Computed values

compound & system & functional & remark & C_Q(¹⁷O) [MHz] & electric field gradient asymmetry parameter \\
\hline
non-crystalline InGaZnO$_4$ formed by cooling at 270 kelvin per picosecond & O atom (bonded to 3 Ga; 3.15 Å from the defect) at interstitial H (charge +1; as a hydroxyl; nearest metals Zn at 2.3 Å, Zn at 2.4 Å, Ga at 2.5 Å, Ga at 2.8 Å and In at 3.2 Å) & DFT (r2SCAN) & such values missed their lab check; a learned potential made the glass & 6.10 & 0.18 \\